Simulation summary

With PBEsol, we obtain for GeSe2 in I-42d a hole mass (harmonic mean over directions) of 0.381 m_e.